Computed values

| Crystal | Symmetry | Case | Method | Remark | Result |
|---|---|---|---|---|---|
| baddeleyite (ZrO$_{2}$) | - | Ag at the Zr position (Ag$_\text{Zr}$), charge 0, spin 1/2, about C1 symmetry, nucleus: O with 3 Zr at 2.08 to 2.18 Å, 2.7 Å from the atom with the most spin | DD-PBE0 on HSE06 geometries | a lower, rearranged state exists | a$_{iso}$(¹⁷O) -3.80 MHz; ¹⁷O dipolar hyperfine coupling T (A∥ = a$_{iso}$ + 2T) -4.42 MHz; ¹⁷O quadrupole coupling constant 0.99 MHz; ∫(ρ↑ − ρ↓) dV over the atom's Voronoi cell 0.024 electrons |
| hexagonal Ti | #194 | Li diffusion via vacancies, replacing titanium, with a titanium-site vacancy as its partner | RPBE on r2SCAN geometries | the same calculation in r2SCAN missed its lab check on differences between solutes; a structure wasn't relaxed in its final electronic state | Q with thermal equilibrium vacancies 2.54 eV; Q at fixed vacancy concentration 0.46 eV |
| hexagonal La2O3 | P-3m1 | Ca migration by the interstitial mechanism, path: the lowest for long-range travel within one plane, charge +2 | DFT-PBEsol | not checked against measurements | activation energy for migration 1.68 eV; migration volume ΔV$_{m}$ = ∂E$_{m}$/∂P 20.7 Å³; rate of change of the diffusion barrier with equibiaxial tensile strain in the (001) plane 289 meV/%; lowest (signed) strain coefficient of the migration energy among orientations, under uniaxial tension along [100] 27 meV/%; maximum strain derivative of the migration barrier over orientations, uniaxial stress along [100] (tensile strain positive) 79 meV/% |
| Ti2AlN | P63/mmc | Hf on Al's site | PBEsol on r2SCAN geometries | not checked against measurements | heat of solution of hafnium (references: bulk Hf and bulk Al) 1.22 eV |
| Cr at the Rh(111)/β-Si$_{3}$N$_{4}$(0001) coincidence interface | - | one solute atom per 1.56 nm², with Si$_{3}$N$_{4}$ strained 2% and 2% to fit a 25:3 surface-cell match at 30° rotation | RPBE | not checked against measurements; an idealized interface, with no sites tried inside the Si3N4 | impurity segregation energy from substitutional solution in bulk rhodium, energetically most favourable site (negative if bound) -0.26 eV |
| regular Hf atom (as a self-trapping site) near the interface of HfO2/SiO2 on Si0.75Ge0.25(001) strained to Si | - | d = 2.8 Å on the amorphous HfO$_{2}$ side of interface 3 (second SiO$_{2}$/HfO$_{2}$ interface), coordinated by 5 O | HISS | one site in one model; shallow levels aren't counted | stable charge state q for E$_{F}$ anywhere in the Si$_{0.75}$Ge$_{0.25}$ band gap 0.00 e |
| N vacancy near the interface of SiO2 on Si3N4 (model 2) | - | 2.2 Å deep in the a-Si$_{3}$N$_{4}$ layer measured from interface 2, bonded to 3 Si | HISS | one site in one model; a metastable level in HSE06; the glass itself may hold the carrier; the same calculation in HSE06 missed its lab check | -1/-2 trap level above the valence band edge of amorphous Si$_{3}$N$_{4}$ 5.11 eV |
| 4H-SiC | - | Ca at the Si position (Ca$_\text{Si}$), 4H polytype, charge +1, spin 3/2, on the quasi-cubic site of Si, about Cs symmetry, nucleus: Ca with 5 C at 2.24 to 2.98 Å, part of the defect, 2.25 Å from the atom with the most spin | DFT-HSE06 | a state with opposed spins is lower; the ground state is unsure | ⁴³Ca quadrupolar coupling constant C$_{Q}$ -0.68 MHz; nuclear quadrupole coupling asymmetry η 0.60; ∫(ρ↑ − ρ↓) dV over the atom's Voronoi cell 0.216 electrons; local s-channel spin population (PAW-sphere projection) -0.014 electrons; p-orbital spin population in the atom's PAW sphere 0.040 electrons; d-orbital spin population in the atom's PAW sphere 0.177 electrons |
| wurtzite GaN | P63mc | Li on Ga's site next to interstitial F, net spin 0 μB at charge +1 and 1 μB at charge 0 | DFT-r2SCAN | the same atoms are lower as another defect; the spin is unsure; may be a broken-symmetry spin state; one charge would lose its carrier to a band; such energies were too low in their lab check | photon energy of vertical emission on electron capture at charge +1, if radiative 1.93 eV; vertical photoionization energy for hole emission from charge state +1 0.43 eV |
| polar orthorhombic (Pca21) ZrO2 with La on 12.5% of the cation sites and W on 6.25% of the cation sites | - | stress-free, one quasi-random Zr26La4W2O64 cell, uniform polarization reversal through the tetragonal structure | DFT (LDA) | the same calculation in r2SCAN+rVV10 missed its lab check; probably an upper bound; the tetragonal structure is distorted; real films switch at far lower fields | ideal coercive field from the steepest point of the switching energy profile, forward 10.3 MV/cm; E$_{c}$ (intrinsic, max. path slope, backward) 11.8 MV/cm |
| the reaction CH3CH(CH3)CH3* → CH3C(CH3)CH3* + H* on Al/Ru-terminated RuAl(110) | - | - | harmonic transition-state theory on RPBE//rev-vdW-DF2 | the reactant is unbound in this method, so this means little | log10 of the forward rate constant in s⁻¹ at 200 °C 0.9; log10 of the forward rate constant in s⁻¹ at 300 °C 2.9; log10 of the forward rate constant in s⁻¹ at 400 °C 4.3 |
| GeSe (amorphous) | - | reaction Ge-Se + HCl → Ge-Cl + H-Se of one molecule with one Ge-Se bond, single representative bond, d(Ge–Se) = 2.4 Å, ∠Ge–Se–Ge = 96°, attacked Ge bonded to 2 Se + 2 Ge, leaving Se to 2 Ge | r2SCAN+rVV10 | this method missed its lab check on reaction energies; a learned potential made the glass; the attacked bond doesn't fully break | E(product) − E(empty glass) − E(free molecule) 1.07 eV |
| a-Al$_{2}$O$_{3}$ between two TaN(001) contacts (4.8 extra O/nm²) | - | O atom (bonded to 3 Al at 1.75 to 1.84 Å; 2.8 Å from the defect's centre; 3.6 Å into the amorphous Al2O3 from the electrode's outer plane) at interstitial O (2.0 Å into the amorphous Al2O3 from the electrode's outer plane) in a stack | r2SCAN ΔSCF | atoms' shifts narrowly missed their lab check; one small model of the interface; the stack has a lower, rebuilt form; includes a wider rearrangement of the stack; atoms move off their sites; the oxide's binding energies are probably too high | O 1s BE (vs. E$_{F}$, calibrated to one measured line) 531.12 eV |
| α-quartz GeO$_{2}$ | - | O-site vacancy (V$_\text{O}$), total magnetic moment 1 μB for q = +1 and 0 μB for q = 0, metastable configuration at q = +1 | DFT-r2SCAN | one charge is never the lowest (negative U); such values missed their lab check | effective phonon energy ħΩ in charge state +1, along the +1/0 configuration coordinate 17 meV; Franck–Condon relaxation energy in charge state 0 after a vertical transition from charge state +1 1.61 eV; HR factor, q = 0, starting at the q = +1 geometry 47; effective phonon energy ħΩ in charge state 0, along the +1/0 configuration coordinate 30 meV; emission FWHM at 0 K for electron capture in charge state +1 0.57 eV |
| amorphous In-Ga oxide (In:Ga = 3:1) | - | O atom (bonded to 3 In; 2.73 Å from the defect) at an O vacancy holding one H (charge -1; as H on metal; the missing O was bonded to 3 In and 1 Ga; nearest metals Ga at 1.7 Å, In at 1.9 Å, In at 2.4 Å, In at 2.5 Å and In at 3.6 Å) | DFT-r2SCAN | not checked against measurements; a learned potential made the glass; it may ionize in a larger cell; metals trap two of the electrons, and in HSE06 such forms are almost never as stable as charge +1; without the cell's charged background, about 0.2 eV higher per unit of positive charge; with the core hole its sign may differ | initial-state chemical shift of the O 1s binding energy from its mean in the defect-free film -0.39 eV; change in the atom's initial-state O 1s binding energy on introducing the defect 0.01 eV |
| monoclinic HfO2 | P21/c | Ir on Hf's site, charge -2, spin 1/2, about C1 symmetry, nucleus: O with 3 Hf at 2.04 to 2.13 Å, 3.03 Å from the atom with the most spin | PBEsol on HSE06 geometries | this charge is never the stable one | a$_{iso}$(¹⁷O) -5.58 MHz; ¹⁷O dipolar hyperfine coupling T (A∥ = a$_{iso}$ + 2T) -1.61 MHz; ∫(ρ↑ − ρ↓) dV over the atom's Voronoi cell 0.011 electrons |
| vapor-phase oxidative addition (OA) step RhH(CO)$_{3}$ + SiHCl$_{3}$ → RhH$_{2}$(SiCl$_{3}$)(CO)$_{3}$ | - | - | PW6B95-D3(BJ)//ωB97X-D3(BJ) | the same calculation in ωB97M-V missed its lab check on activation energies | activation enthalpy at 298 K relative to the separated reactants on the singlet surface -7.9 kJ/mol |
| the reaction CH3OH* → CH3O* + H* on Mo(110) precovered with 7.1 CO per nm² | - | 1.12 nm² cell | harmonic transition-state theory on rev-vdW-DF2 | this method missed its lab check on clean surfaces' barriers; the barrier may be too high, as the path starts above the reactants' lowest state; any barrier to entering the layer is left out | log10(s$_{r}$) at 300 °C, with s$_{r}$ the reactive sticking coefficient without blocking by the layer 0.0 |
| tetragonal (P42/nmc) ZrO2 with Mg on 6.25% of the cation sites and compensating vacancies on 3.12% of the O sites | - | clamped to the polar phase's (111) plane at +2% biaxial strain, in its own lowest orientation, one quasi-random Zr30Mg2O62 cell | r2SCAN+rVV10 | the tetragonal cell is distorted, and is tetragonal only on average | CN_eff(Mg) 4.8 |
| one H atom on suspended graphene with a hexagonal hexavacancy whose 6 edge carbons are substituted with O | - | - | r2SCAN+rVV10 | barely checked against measurements | E$_{b}$ (most stable site, vs. free atom, positive when bound) 1.56 eV; formation energy at the deepest site with ½ H$_{2}$ as reference 0.77 eV; ΔE vs a pristine-sheet adatom (deepest site) -0.71 eV |
| In-As bond oxidation in an aqueous medium with H$_{2}$O$_{2}$ as the oxidizing agent (InAs represented by an In(OH)$_{2}$(H$_{2}$O)-AsH$_{2}$ cluster) | - | alternative path (not the lowest found) via multi-step oxidation, 4 extra explicit waters, 1 M etchant | r2SCAN-D4/SMD//B3LYP-D4 | this method missed its lab check; the metal has fewer neighbors than in many solids, so may react far more easily than its film; the metal may hold too few waters; ωB97M-V's barriers on metals are below measured ones | overall free-energy barrier ΔG‡ (25 °C, largest climb from the reactants or any earlier minimum) 68.6 kJ/mol |
| amorphous Ta2O5 between TiN(001) electrodes with 5.2 more O per nm² | - | added Al atom (bonded to 1 O at 1.79 Å and 4 N at 2.09 to 2.15 Å; 0.3 Å outside the electrode's outer plane) at Al on Ti's site (0.3 Å outside the electrode's outer plane) in a stack | LAK ΔSCF on r2SCAN geometries | atoms' shifts narrowly missed their lab check; one small model of the interface; the oxide's binding energies are probably too high | Al 2p BE (vs. E$_{F}$, calibrated to one measured line) 74.53 eV |
| non-crystalline In-Zn oxide of metal composition In:Zn = 1:2 | - | O atom (bonded to 2 In and 1 Zn; to 3 In and 1 Zn without the defect; 3.00 Å from the defect) at an O vacancy holding one H (charge +1; as H on metal; the missing O was bonded to 1 In and 3 Zn; nearest metals Zn at 1.9 Å, Zn at 1.9 Å, In at 2.4 Å, Zn at 2.8 Å and In at 3.0 Å) | HSE06 on r2SCAN geometries | such values missed their lab check; a learned potential made the glass; includes a lasting rearrangement of the glass | electric quadrupole coupling constant C_Q of the O-17 nucleus -3.73 MHz |
| amorphous 10:1:1 indium-gallium-zinc oxide | - | O atom (bonded to 4 In; 3.41 Å from the defect) (the lower in coupling of 2 such) at an O vacancy (charge +2; the missing O was bonded to 2 In and 1 Zn; nearest metals Zn at 2.2 Å, In at 2.3 Å, In at 2.9 Å, Ga at 3.0 Å and In at 3.6 Å) | HSE06 on r2SCAN geometries | such values missed their lab check; a learned potential made the glass | electric quadrupole coupling constant C_Q of the O-17 nucleus 0.90 MHz |